Calculated properties

formula & system & theory & remark & E(layer 4, under a dimer row) − E(layer 9) [eV] \\
\hline
clean Si(001)-2×1, strained by −3.0% in its plane & neutral S atom on Si's site, 2.22 nm² cell & rev-vdW-DF2//r2SCAN+rVV10 & r2SCAN+rVV10 missed its lab check; includes a rearrangement of the surface; may include the trapping of the dopant's carrier & -1.23 \\